Calculated properties

Calculations on TiScO3 [R-3] with r²SCAN+U shifted to the HSE06 gap yield an ordinary-ray index of refraction at a wavelength of 589 nm of 2.49 and a c-axis refractive index at 589 nm of 2.39.

With DFT-r2SCAN, we obtain for AlCuSe2 [R3m] a Re εr at 633 nm wavelength of 9.4 and a dielectric loss factor ε″ at 633 nm wavelength of 2.2.

Calculations on UZnKTe3 [P21/m] with r²SCAN+rVV10 yield an E_form of -0.96 eV atom⁻¹.

Calculations on Sn4OF6 [P212121] with DFT-r2SCAN yield an average Sn Bader charge of 1.53 e, an average O Bader charge of -1.30 e and an average F Bader charge of -0.80 e.

With DFT-r2SCAN, we obtain for PdRh6Ti5 [Immm] an average volume per atom of 14.6 Å3/atom.

With r²SCAN+rVV10, we obtain for AuRb2Fr3Sb2 [R-3m] a NN Au–Sb separation of 2.67 angstrom, a NN Rb–Sb separation of 3.72 angstrom, a NN Fr–Au separation of 3.76 angstrom and a NN Fr–Rb separation of 3.95 angstrom.

With r²SCAN+rVV10, we obtain for C2H4N8O2Zn [C2/c] a bulk modulus K of 38 GPa.

Calculations on Er(IO3)3·2H2O [P-1] with r²SCAN+rVV10 yield a ratio of bulk to shear moduli (K/G) of 1.85, a longitudinal sound velocity of 3.69 km/s, a transverse wave speed cT of 2.07 km/s, an average speed of sound of 2.30 km/s, a θD of 298 K and a lower limit of lattice thermal conductivity of 0.82 W/m-K.

With r²SCAN+rVV10, we obtain for C10H4Br2N4S4 [P21/c] a n(C 2p) per atom summed over filled states of 2.6, a centre of gravity of the occupied C 2p states with respect to the top of the valence band of -5.41 eV, a n(H 1s) per atom summed over filled states of 0.7, a centre of gravity of the occupied H 1s states with respect to the top of the valence band of -6.73 eV, a n(N 2p) per atom summed over filled states of 3.4 and a centre of gravity of the occupied N 2p states with respect to the top of the valence band of -4.07 eV.

With r²SCAN+rVV10, we obtain for BeAgKBr4 [P21/m] an average volume per atom of 26.9 Å3/atom.

Calculations on AuPd9Nb2 [P4/mmm] with DFT-r2SCAN yield a n(Nb 4d) per atom summed over filled states of 3.9, an occupied Nb 4d band center relative to the Fermi level of -3.52 eV, a n(Pd 4d) per atom summed over filled states of 9.2, an occupied Pd 4d band center relative to the Fermi level of -3.35 eV, a n(Au 5d) per atom summed over filled states of 9.7 and an occupied Au 5d band center relative to the Fermi level of -4.00 eV.

With DFT-r2SCAN, we obtain for AlAu3Mg2 [Cmmm] a n(Au 5d) per atom summed over filled states of 9.7, an occupied Au 5d band center relative to the Fermi level of -5.43 eV, a n(Al 3p) per atom summed over filled states of 2.7 and an occupied Al 3p band center relative to the Fermi level of -4.51 eV.

Calculations on AsP3 [Cm] with r²SCAN+rVV10 yield an average volume per atom of 22.6 Å3/atom.

Calculations on Heusler SnCrRu2 with DFT-r2SCAN yield a Re εr at 633 nm wavelength of 18 and a dielectric loss factor ε″ at 633 nm wavelength of 37.

Calculations on MgBaSiSe4 [P21/m] with r²SCAN+rVV10 yield a n(Ba 5p) per atom summed over filled states of 6.0, a centre of gravity of the occupied Ba 5p states with respect to the top of the valence band of -13.28 eV, a n(Si 3p) per atom summed over filled states of 2.3, a n(Se 4p) per atom summed over filled states of 5.0 and a centre of gravity of the occupied Se 4p states with respect to the top of the valence band of -2.57 eV.

With DFT-r2SCAN, we obtain for Ta2Bi2CaO9 [C2/m] an E_form of -2.56 eV atom⁻¹.

Calculations on VTiCP [P-3m1] with DFT-r2SCAN yield a magnitude of the V quadrupole coupling constant of 0.535 MHz, a highest V NQR frequency of 0.115 MHz, a principal component of the electric field gradient at the phosphorus site of -3.66 ×10²¹ V/m² and a (Vxx − Vyy)/Vzz at the P site of 0.00.

With DFT-r2SCAN, we obtain for SnPd2Ti2Ge [Pm] an energy above the hull (EAH) of 47 meV/atom, a cohesive energy of 4.76 eV atom⁻¹, a ρ_calc of 7.51 g/cm³ and a formation enthalpy with spin-orbit coupling of -0.638 eV atom⁻¹.

With DFT-r2SCAN, we obtain for Ir-193 Moessbauer spectrometry of Ir7La3Ge2 [R-3m] a mean isomer shift δ with respect to metallic iridium of 0.39 mm/s.

Calculations on Fe-57 Moessbauer spectrometry of AlGaCo2Fe2Ti2 [P-4m2] with DFT-r2SCAN yield a δ(Fe) relative to α-Fe of 0.10 mm/s, a nuclear quadrupole splitting of Fe of 0.00 mm/s, a principal component of the electric field gradient at the iron site of 0.009 ×10²¹ V/m² and a (Vxx − Vyy)/Vzz at the Fe site of 0.89.

With DFT-r2SCAN, we obtain for rammelsbergite (NiAs2) a 3d-projected local density of states at the Fermi level per eV per nickel atom of 0.46, a 4s-projected local density of states at the Fermi level per eV per arsenic atom of 0.060 and a 4p-projected local density of states at the Fermi level per eV per arsenic atom of 0.27.

With r²SCAN+rVV10 shifted to the HSE06 gap, we obtain for C7H8AgN3O4 [P-1] a principal refractive index at 589 nm approximately along b* of 1.65, a RI at 589 nm (vibration direction 29° from a) of 2.00 and a refractive index at 40° from [001] at a wavelength of 589 nm of 2.82.

Calculations on W5Zn4CuBa10O30 [P-1] with r²SCAN+U yield an average volume per atom of 13.4 Å3/atom.

With DFT-r2SCAN, we obtain for YPd6Ga4 [P-6m2] a lightness in the CIE L*a*b* color space of 77, a CIE 1976 a* coordinate of 5, a b* of 0.00 and a chroma in the CIE L*a*b* colour space of 5.